Calculated properties

The point defect Co_B in cubic BN (space group #216) (q = -1, S = 3/2, approximately Td symmetry) was studied in r2SCAN on HSE06 geometries, where its total boron spin population equals 0.12 electrons, its total cobalt spin population equals 2.27 electrons and its total nitrogen spin population equals 0.61 electrons.